| Crystal | Symmetry | Case | Functional | Remark | Result |
|---|---|---|---|---|---|
| aminated monoclinic HfO2(001), with 3.8 bridging NH2 and 3.8 bridging OH per nm² | - | Cl atom (bonded to Hf of the surface; accepting an H bond from N, accepting an H bond from O) of reacted SiMe3Cl (split into C3H9Si (on N) and Cl (on Hf)), coverage 0.95 per nm² | PBEsol ΔSCF on r²SCAN+rVV10 geometries | its lab check passed, but had no case like this; the surface is metastable, as it has a lower form; other products may be lower | Cl 2p3/2 core-level binding energy (CLBE, from the surface's pre-adsorption vacuum level, aligned to one measured peak) 202.20 eV |
| W(NtBu)2(NMe2)2 adsorbed on Si(100)-(2×1), with one H on each dimer atom | - | molecular adsorption, coverage 0.42 nm⁻² | HSE06-D3//r²SCAN+rVV10 | not checked against measurements | E_ads (negative for stable adsorption) -0.86 eV |
| an adlayer of cymene on Ru(10-11) | - | 1.59 nm² cell, cymene: p-cymene | r²SCAN+rVV10//rev-vdW-DF2 | not checked against measurements | mean adsorption energy (per adsorbate, negative for favorable adsorption) at a surface density of 0.6 nm⁻² -3.46 eV; mean adsorption energy (per adsorbate, negative for favorable adsorption) at a surface density of 1.3 nm⁻² -3.19 eV; mean adsorption energy (per adsorbate, negative for favorable adsorption) at a surface density of 1.9 nm⁻² -3.06 eV |
| antimony adatom on free-standing single-layer 1T-ZrSe2 | - | - | dielectric-dependent range-separated hybrid r²SCAN | - | stable charge state at midgap Fermi level 1 e; q_max (stable charge states) 2 e; most negative stable charge state -1 e |
| *NH3 + *F → *NH2 + *HF on Ir(211) | - | - | optB88-vdW//rev-vdW-DF2 | not checked against measurements | ΔE of reaction with adsorbates at infinite separation 0.28 eV |
| gaseous CrO2Br2 | - | name: dibromodioxochromium | binary-encounter-Bethe (BEB) theory on Hartree-Fock orbitals with an ωB97M-V threshold | not checked against measurements; its ionization threshold is unsure; Hartree-Fock's electronic state may differ from DFT's | total electron ionization cross section at 12 eV 0.141 Å²; total electron ionization cross section at 15 eV 1.31 Å²; total electron ionization cross section at 20 eV 4.01 Å²; total electron ionization cross section at 30 eV 7.86 Å²; total electron ionization cross section at 50 eV 11.1 Å²; total electron ionization cross section at 70 eV 11.9 Å² |
| hydroxylated α-cristobalite SiO2(101) (single silanols, 4.9 OH/nm²) | - | C atom (in C12H14Hf; bonded to H, 2 C and Hf; one of 8 alike) of the adsorbed product of the step O-Hf(MeCp)2(OMe)* + H → O-Hf(MeCp)2* + MeOH (earlier: Hf(MeCp)2Me(OMe) binds at O-H and loses Me as CH4), 0.61 nm⁻² coverage | PBEsol ΔSCF on r²SCAN+rVV10 geometries | not checked against measurements; the product may have lower forms | core-level C 1s binding-energy shift (relative to C bonded to H, 2 C and Hf in gaseous Hf(MeCp)2Me(OMe), 1.42, 1.42 and 2.50 Å from its heavy neighbours) -0.17 eV |
| tungsten | Im-3m | suspended 1.28 nm diameter [110]-oriented nanowire, 36 atoms per unit cell | r2SCAN | magnetic here, unlike the bulk, perhaps spuriously | maximum magnetic moment per atomic site 0.10 μB; lowest signed atom-resolved magnetic moment (positive along the largest moment) -0.02 μB; signed sum of atomic magnetic moments in the 36-atom cell 0.76 μB |